Simulation summary

Formula & Symmetry & Case & Method & Remark & Result \\
\hline
Mg₂Cd₃ZnSe₆ & P4̄m2 & - & PET-MAD-S 1.6 (machine-learned potential) & - & shear modulus (Hill average) 18.57 GPa; Young's modulus (Hill average) 49.56 GPa; elastic constant C11 79.40 GPa; elastic constant C12 26.88 GPa; elastic constant C13 42.90 GPa; elastic constant C33 65.13 GPa \\
Ti₃C₂N & P3̄m1 & - & PBEsol & - & resistivity at 300 K 12.0 μΩ cm \\
SrAu₃Ag₂ & P6/mmm & - & SevenNet-0 (machine-learned potential) & - & bulk modulus 74 GPa \\
Na₂GeSeTe & P2₁/m & - & PBEsol & - & lowest optical phonon at the zone centre (negative if imaginary) 40.23 cm⁻¹ \\
ZrPt₈ & I4/mmm & - & r2SCAN & - & formation energy -0.55 eV/atom \\
Sr3GeO5 & P-43m & at 20 GPa & PBEsol & - & computed smallest direct gap 2.619 eV \\
Zn₂Al & I4/mmm & - & PBEsol & - & density of states within about 0.2 eV of the Fermi level 0.270 states/eV per atom; mean Fermi velocity 13.38 10⁵ m/s \\
Cu₂InAlSe₄ & I4̄ & +0.75% biaxial strain in the (001) plane & r2SCAN & - & energy relative to the unstrained cell 0.585 meV/atom; mean in-plane stress, positive in tension 0.534 GPa \\
HfV₂MoO₆ & R3 & - & r2SCAN & doubtful & density 7.024 g/cm³; mean distance to the nearest neighbour 2.031 Å \\
LaPdGe2Si & I4mm & -2% biaxial strain in the (100) plane & HSE06 & - & computed band gap 0.00 eV \\
2H-tungsten(IV) selenide & - & -3% uniaxial strain along [0001] & rev-vdW-DF2 & - & energy relative to the unstrained cell 3.612 meV/atom; uniaxial stress, positive in tension -1.931 GPa \\
CaCuAgIn & F-43m & - & r2SCAN & - & formation energy -0.21 eV/atom \\